DFT results

DFT-r2SCAN run on S_Si in the film at the a-Ti0.50Si0.50/Si interface (sample 8, site 13, neighbors: 6 Ti, 1 Si) finished: extra volume due to the impurity atom = 0.542 Å³, energy remaining after the dopant is removed = 0.00071 eV, absolute value of the volume change that persists after the dopant is removed = 0.081 Å³